Simulation summary

1. Cs3SnGe2Cl9 in P-3m1: HSE06 calculated smallest direct gap 1.22 eV, calculated E_g (with SOC) 1.00 eV, calculated smallest same-k valence-to-conduction gap with SOC 1.00 eV
2. Sr8Al7 in P213: r2SCAN calculated density 2.85 g cm⁻³
3. LaY3Pt8 in P3m1: r2SCAN N(E_F) with SOC 0.48 per eV per atom, cohesive energy per atom with spin-orbit coupling (SOC) 5.86 eV atom⁻¹
4. NaTl4Np3S8 in R-3m: r²SCAN+rVV10 V/N 26.3 Å^3/atom